Simulation summary

- Hf3 N6 Ti2 Zr1 in P-1, No. 2, Ru incorporated on the Ti sublattice (Ru_Ti), on 1 of 4 sublattice sites: LDA density of states within about 0.4 eV of the Fermi energy 0.377 states/eV per atom
- Pd7Se2 in P21/c: PBEsol density of states within about 0.4 eV of the Fermi energy 0.561 states/eV per atom
- Hf1 N2 Ti1 in P4/mmm, No. 123, Cl incorporated on the N sublattice (Cl_N) (next to 4 Hf and 2 Ti), (001)-oriented, in-plane biaxial strain of +2%, 1 of 16 sites doped: PBEsol density of states within about 0.4 eV of the Fermi energy 0.412 states/eV per atom
- hcp aluminium in P63/mmc, No. 194, (10-10)-oriented surface, 7.4 Å thick layer: PBEsol density of states within about 0.4 eV of the Fermi energy 0.466 states/eV per atom
- Mo1 Se1 Te3 V1 in P3m1, No. 156, neutral vanadium vacancy (Vac_V), 24-atom host supercell: rev-vdW-DF2 density of states within about 0.4 eV of the Fermi energy 0.390 states/eV per atom, highest spin moment of any atom 0.000 μB
- A15 Mo3Ga, neutral Ga on the Mo site (Ga_Mo), 32-atom host supercell: PBE density of states within about 0.4 eV of the Fermi energy 0.519 states/eV per atom
- V2N3 in P-3m1, Mo substituting for V, 1 in 14: PBE density of states within about 0.4 eV of the Fermi energy 0.453 states/eV per atom
- NbMoSe4 in P-6m2, neutral Mo-on-Nb antisite, 24-atom cell: PBE+D3(BJ) (remark: doubtful) density of states within about 0.4 eV of the Fermi energy 0.318 states/eV per atom
- Lu2Zn17 in R-3m: LDA density of states within about 0.4 eV of the Fermi energy 0.241 states/eV per atom
- Ca4MgPb3Ge4 in P-43m: r2SCAN density of states within about 0.4 eV of the Fermi energy 0.475 states/eV per atom
- HfZn2Ge in P4/mmm, neutral C interstitial, 32-atom cell: r2SCAN density of states within about 0.4 eV of the Fermi energy 0.303 states/eV per atom
- B2 AlRu, Cu incorporated on the Ru sublattice (Cu_Ru), on 1 of 16 sublattice sites: PBE (remark: doubtful) density of states within about 0.4 eV of the Fermi energy 0.672 states/eV per atom
- Sn1 Te4 Ti1 in P3m1, No. 156, Nb incorporated on the Ti sublattice (Nb_Ti), on 1 of 4 sublattice sites: revTPSS density of states within about 0.4 eV of the Fermi energy 0.611 states/eV per atom
- α-stannous oxide in P4/nmm, No. 129: r2SCAN+rVV10 density of states within about 0.4 eV of the Fermi energy 0.038 states/eV per atom
- Co3 Cu1 in P-6m2, No. 187: PBEsol density of states within about 0.4 eV of the Fermi energy 0.957 states/eV per atom, electron spin polarization in an energy window around E_F -53.88 %, highest spin moment of any atom 1.605 μB
- C1 N4 Ti5 in C2/m, No. 12, neutral C on the N site (C_N) (site 2 of 2), 30-atom host supercell: LDA density of states within about 0.4 eV of the Fermi energy 0.351 states/eV per atom
- L12 Fe3Pt in Pm-3m, Pb substituting for Pt, 1 in 8: optB86b-vdW density of states within about 0.4 eV of the Fermi energy 1.163 states/eV per atom, electron spin polarization in an energy window around E_F -29.03 %, net spin magnetization integrated over the cell 61.89 μB, highest spin moment of any atom 2.490 μB
- TaRe in Cmmm, Hf substituting for Ta, 1 in 16: r2SCAN density of states within about 0.4 eV of the Fermi energy 0.461 states/eV per atom
- As2 Ga2 In1 Sb1 in P3m1, No. 156, Zn incorporated on the Ga sublattice (Zn_Ga) (next to 1 As and 3 Sb), on 1 of 8 sublattice sites: LDA density of states within about 0.4 eV of the Fermi energy 0.116 states/eV per atom
- As1 Cu1 Ge1 in F-43m, No. 216, neutral interstitial N atom (N_i), 24-atom host supercell: r2SCAN density of states within about 0.4 eV of the Fermi energy 0.296 states/eV per atom
- Mo2C in Pbcn: PW91 density of states within about 0.4 eV of the Fermi energy 0.561 states/eV per atom
- ZrTe2 in P-3m1: PBE density of states within about 0.4 eV of the Fermi energy 0.352 states/eV per atom
- Ag1 Al2 Li1 Pd4 in R-3m, No. 166, Cu incorporated on the Ag sublattice (Cu_Ag), on 1 of 4 sublattice sites: PBE (remark: doubtful) density of states within about 0.4 eV of the Fermi energy 0.382 states/eV per atom
- C3 Mo1 W2 in P-6m2, No. 187: LAK density of states within about 0.4 eV of the Fermi energy 0.148 states/eV per atom
- In2 N4 Sc1 Y1 in P4/mmm, No. 123: LDA density of states within about 0.4 eV of the Fermi energy 0.025 states/eV per atom
- TiMoS2Se2 in P3m1, neutral Mo interstitial, 24-atom cell: GFN1-xTB (tight binding) (remark: doubtful: it relaxed to a cell whose proportions differ from the given one's by over 8%) density of states within about 0.4 eV of the Fermi energy 0.686 states/eV per atom
- Mg5Al3 in Amm2, Zn substituting for Al (site 2 of 3), 1 in 24: PBE density of states within about 0.4 eV of the Fermi energy 0.427 states/eV per atom
- YTaSe5S in Pm: r2SCAN+D3(BJ) density of states within about 0.4 eV of the Fermi energy 0.205 states/eV per atom, YTaS6–YTaSe6 mixing energy (Pm endmembers as reference) 13.61 meV/atom
- ZrTi3Si4 in Pm: PBE density of states within about 0.4 eV of the Fermi energy 0.409 states/eV per atom
- bct elemental tin in I4/mmm, No. 139, substitutional In dopant (In_Sn), on 1 of 32 sublattice sites: PBEsol density of states within about 0.4 eV of the Fermi energy 0.550 states/eV per atom
- titanium monocarbide in P63/mmc, No. 194, P incorporated on the C sublattice (P_C), on 1 of 16 sublattice sites: LDA density of states within about 0.4 eV of the Fermi energy 0.197 states/eV per atom
- N5 Ti3 Zr2 in C2/m, No. 12, Pb incorporated on the Ti sublattice (Pb_Ti) (site 1 of 2), on 1 of 9 sublattice sites: LDA density of states within about 0.4 eV of the Fermi energy 0.385 states/eV per atom